Simulation summary

CrGeO5Sm in Pbam, No. 55, neutral vacancy on the oxygen sublattice (VO) by r2SCAN+U (remark: 4f moments left out) => total magnetic moment change ΔM upon vacancy formation 0.00 μB
orthorhombic ZnSnN2 in Pna21, neutral Zn vacancy by DFT-r2SCAN => total magnetic moment change ΔM upon vacancy formation 0.00 μB